Simulation summary

indium gallium zinc oxide in P2/m, monoclinic, gallium-on-zinc antisite defect complexed with an oxygen vacancy defect, cation-ordered structure, O site coordinated by 3 In + 1 Zn, average distance 2.12 Å, total magnetic moment 1 μB for q = +2 and 0 μB for q = +1, metastable configuration for q = +1 by r2SCAN (remark: one charge is never the lowest (negative U); the pair isn't bound at some charges; such values missed their lab check) => energy released on relaxing charge state +2 from the equilibrium geometry of charge state +1 to its own 1.35 eV
baddeleyite-type hafnium(IV) oxide, hafnium vacancy defect, total magnetic moment 1 μB for q = -1 and 0 μB for q = -2, metastable configuration at q = -2 by r2SCAN (remark: one charge is never the lowest (negative U); from an extrapolated curve; such values missed their lab check) => energy released on relaxing charge state -1 from the equilibrium geometry of charge state -2 to its own 1.37 eV
beta-trisilicon tetranitride, palladium substitutional on silicon, spin-polarized, total moment 3 μB at charge state -1 and 2 μB at charge state -2 by DD-r2SCAN (remark: the spin is unsure; such values missed their lab check) => energy released on relaxing charge state -1 from the equilibrium geometry of charge state -2 to its own 0.73 eV, S (q = -1, from the q = -2 geometry) 19, effective phonon energy ħΩ in charge state -1, along the -1/-2 configuration coordinate 31 meV, energy released on relaxing charge state -2 from the equilibrium geometry of charge state -1 to its own 0.72 eV, S (q = -2, from the q = -1 geometry) 18, effective phonon energy ħΩ in charge state -2, along the -1/-2 configuration coordinate 31 meV
4H-carborundum, silicon self-interstitial, spin-polarized, total moment 1 μB at charge state -1 and 0 μB at charge state -2 by DD-r2SCAN (remark: one charge is never the lowest (negative U); such values missed their lab check) => energy released on relaxing charge state -1 from the equilibrium geometry of charge state -2 to its own 0.55 eV, S (q = -1, from the q = -2 geometry) 11, effective phonon energy ħΩ in charge state -1, along the -1/-2 configuration coordinate 45 meV, energy released on relaxing charge state -2 from the equilibrium geometry of charge state -1 to its own 0.50 eV, S (q = -2, from the q = -1 geometry) 9.4, effective phonon energy ħΩ in charge state -2, along the -1/-2 configuration coordinate 47 meV
quartz (silicon(IV) oxide) in P3₂21, trigonal, zinc substitutional on silicon, total magnetic moment 1 μB for q = +1 and 0 μB for q = 0, metastable configuration at q = +1 by DD-r2SCAN (remark: it has rearranged away from the named sites; the same atoms are lower as another defect; such values missed their lab check) => energy released on relaxing charge state +1 from the equilibrium geometry of charge state 0 to its own 1.58 eV, energy released on relaxing charge state 0 from the equilibrium geometry of charge state +1 to its own 2.01 eV
diamond cubic elemental silicon, tellurium–vacancy pair, spin-polarized, total moment 2 μB at charge state 0 and 1 μB at charge state -1 by HSE06 (remark: the spin is unsure; such values missed their lab check) => energy released on relaxing charge state 0 from the equilibrium geometry of charge state -1 to its own 0.19 eV, S (q = 0, from the q = -1 geometry) 11, effective phonon energy ħΩ in charge state 0, along the 0/-1 configuration coordinate 17 meV, energy released on relaxing charge state -1 from the equilibrium geometry of charge state 0 to its own 0.17 eV, S (q = -1, from the q = 0 geometry) 11, effective phonon energy ħΩ in charge state -1, along the 0/-1 configuration coordinate 16 meV
wurtzite aluminium nitride, nitrogen-on-aluminum antisite defect, spin-polarized, total moment 1 μB at charge state -1 and 2 μB at charge state -2 by DD-r2SCAN (remark: such values missed their lab check) => energy released on relaxing charge state -1 from the equilibrium geometry of charge state -2 to its own 1.30 eV
wurtzite gallium mononitride in P6₃mc, hexagonal, manganese substitutional on gallium complexed with a gallium vacancy defect, spin-polarized, total moment 4 μB at charge state +1 and 5 μB at charge state 0 by HSE06 (remark: the spin is unsure; a lower electronic state was found; such values missed their lab check) => energy released on relaxing charge state +1 from the equilibrium geometry of charge state 0 to its own 0.66 eV, S (q = +1, from the q = 0 geometry) 11, effective phonon energy ħΩ in charge state +1, along the +1/0 configuration coordinate 54 meV, energy released on relaxing charge state 0 from the equilibrium geometry of charge state +1 to its own 0.78 eV, S (q = 0, from the q = +1 geometry) 14, effective phonon energy ħΩ in charge state 0, along the +1/0 configuration coordinate 53 meV
sapphire (aluminum(III) oxide), chromium substitutional on aluminum, spin-polarized, total moment 3 μB at charge state 0 and 4 μB at charge state -1 by HISS (remark: such values missed their lab check) => energy released on relaxing charge state 0 from the equilibrium geometry of charge state -1 to its own 1.72 eV, S (q = 0, from the q = -1 geometry) 24, effective phonon energy ħΩ in charge state 0, along the 0/-1 configuration coordinate 66 meV, energy released on relaxing charge state -1 from the equilibrium geometry of charge state 0 to its own 1.74 eV, S (q = -1, from the q = 0 geometry) 26, effective phonon energy ħΩ in charge state -1, along the 0/-1 configuration coordinate 61 meV